According to r2SCAN meta-GGA, AgPtRhO₄ [P2/m, no. 10] has a bulk modulus of 104 GPa.
At the r²SCAN+D4, with independent particles level, CdSb₂Se₂S₂ [R-3m, no. 166] (gap: own, wavelength: 365, period: 100, width: 30, height: 150) shows a film's refractive index n at 365 nm of 3.81 and a film's extinction coefficient k at 365 nm of 2.93.
At the r2SCAN meta-GGA level, the (010) ordered Ga₀.₅Al₁.₅S₃ surface [Pc, no. 7] shows an ionization potential of 6.4 eV.
According to r2SCAN meta-GGA, VOF₃ [R-3, no. 148] has a net magnetic moment of 0.0 μB per atom.
According to r2SCAN meta-GGA, LiAgAl₂Te₄ [Pc, no. 7] has a bulk modulus of 37 GPa.
At the Boltzmann equation in the hybrid HSE06 level, MnCr₂O₄ [Fd-3m, no. 227] (temperature: 300, grain: 20) shows a mean width of the phonons, as a share of their frequency, at 300 K by the Boltzmann equation in HSE06 of 0.52 % and a share of the lattice thermal conductivity that is tunnelling between modes at 300 K by the Boltzmann equation in HSE06 of 1.38 %.
At the HSE06 hybrid DFT level, HgZnGeTe₄ [I-4, no. 82] shows a calculated band gap of 1.0 eV.
According to r2SCAN meta-GGA, Sr₂NbWO₅N [Pmmm, no. 47] (wavelength: 633, thickness: 10) has a redness a* of 44, a yellowness b* of 70, a chroma C* of 82, a share of sunlight that a flat surface absorbs of 36 %, a transmittance of daylight through a film 10 nm thick of 96 % and a width of the hyperbolic range of photon energy of 0.06 eV.
According to r2SCAN meta-GGA, OsTc3N2 [P63/mmc] has a shear modulus of 202 GPa and a Young's modulus of 514 GPa.
At the r2SCAN meta-GGA level, KLa₂Mn₂O₇ [I4/mmm, no. 139] (remark: the magnetic order is undecided) shows a net magnetic moment of 0.0 μB per atom.
At the r2SCAN meta-GGA level, the (010) Sr₆GeN₂Se surface [Pmn2₁, no. 31] shows an ionization potential of 1.9 eV.
At the HSE06 hybrid DFT level, LuCu₃In₂O₆ [C2/m, no. 12] (temperature: 300, grain: 50) shows a lattice thermal conductivity in its best direction at 300 K by the Boltzmann equation in HSE06 of 31.50 W/(m K), a mean lattice thermal conductivity with one isotope of each element at 300 K by the Boltzmann equation in HSE06 of 22.28 W/(m K), a share of the heat-carrying phonons' scattering that is by four-phonon collisions at 300 K by the Boltzmann equation in HSE06 of 9.0 %, a free path beyond which half of the heat is carried at 300 K by the Boltzmann equation in HSE06 of 249.1 nm, a lattice thermal conductivity along a at 300 K by the Boltzmann equation in HSE06 of 17.97 W/(m K) and a lattice thermal conductivity along b at 300 K by the Boltzmann equation in HSE06 of 16.66 W/(m K).
At the r²SCAN+rVV10 level, the (100) Be₂NOF₅ surface [P2₁2₁2₁, no. 19] shows a surface energy of 0.2 J/m².
According to r2SCAN meta-GGA, La₂MgC₄ [P4/mbm, no. 127] has a net magnetic moment of 0.0 μB per atom.
Experiment gives Mg3Sb2 (P-3m1) a density of 4.09 g/cm³. At the r2SCAN meta-GGA level, Mg3Sb2 [I-42d] shows a density of 3.57 g/cm³ and a cohesive energy of 2.56 eV/atom.
At the HSE06 hybrid DFT level, LiGeBO₃ [P6₃, no. 173] shows a static dielectric constant of 5.
At the AMSET without the carriers' screening of phonons (r²SCAN's bands fitted to HSE06's, with spin-orbit coupling) level, Cu₃TaTe₃Se [R3m, no. 160] (temperature: 600, bands: hse06, carriers: holes, doping: 19) shows a Seebeck coefficient with 10¹⁹ holes per cm³ at 600 K by AMSET of 316 μV/K, a peak power factor with holes at 600 K by AMSET of 23.1 μW/(cm K²), a peak power factor with holes at 600 K by AMSET along the best axis of 25.0 μW/(cm K²), a ratio of the best axis's peak power factor with holes at 600 K by AMSET to the worst axis's at that doping of 1.3 and a peak figure of merit with holes at 600 K for an assumed lattice of 0.90.
At the HSE06 hybrid DFT level, CsAlSi₇P₂ [P2₁/m, no. 11] shows a calculated band gap of 0.8 eV.
At the HSE06 hybrid DFT level, CsBaVO4 [P212121] shows a calculated least direct gap of 5.64 eV and a calculated band gap with spin-orbit coupling of 5.64 eV.
In experiments on ZrSi2 (Cmcm), the formation enthalpy is -159 kJ/mol (C49, 298 K). At the r2SCAN meta-GGA level, C49 ZrSi₂ shows a formation energy of -0.7 eV per atom.
At the Boltzmann equation in PET-OMat, on a structure that the potential relaxed and DFT didn't level, Cu3HgAl2Ta2O12 [Pn-3] (temperature: 300) shows a mean lattice thermal conductivity at 300 K by the Boltzmann equation in a learned potential of 4.37 W/(m K), a lattice thermal conductivity in its best direction at 300 K by the Boltzmann equation in a learned potential of 4.37 W/(m K), a lattice thermal conductivity in its worst direction at 300 K by the Boltzmann equation in a learned potential of 4.37 W/(m K), a ratio of the best direction's lattice thermal conductivity to the worst's at 300 K by the Boltzmann equation in a learned potential of 1.00, a mean lattice thermal conductivity with one isotope of each element at 300 K by the Boltzmann equation in a learned potential of 4.39 W/(m K) and a mean width of the phonons, as a share of their frequency, at 300 K by the Boltzmann equation in a learned potential of 1.74 %.
According to r²SCAN+rVV10, InSb₃O₆ [P2₁/c, no. 14] has a volume of 16 Å³ per atom.
According to Boltzmann equation in PET-MAD, on a structure that the potential relaxed and DFT didn't, YOF [P4/nmm] (temperature: 300, grain: 20) has a mean lattice thermal conductivity in grains of 20 nm at 300 K by the Boltzmann equation in a learned potential of 4.13 W/(m K).
At the r2SCAN meta-GGA level, CdSnIrO6 [P312] (remark: the magnetic order is undecided) shows a largest atomic moment of 1.05 μB and a magnetisation of 0.00 T.